DFT results

formula & space group & case & method & unit-cell parameter a [Å] & unit cell dimension c [Å] & mass per unit volume [g cm⁻³] & ⟨d$_{NN}$⟩ [Å] & distance from silicon to the closest atom in its first coordination shell [Å] & longest Si–X distance (X = first-shell neighbor) [Å] \\
\hline
rhombohedral Ge$_9$Si$_5$ & R3m & -0.8% biaxial strain parallel to (0001) & PBEsol & 3.913 & 67.77 & 4.403 & 2.394 & 2.342 & 2.401 \\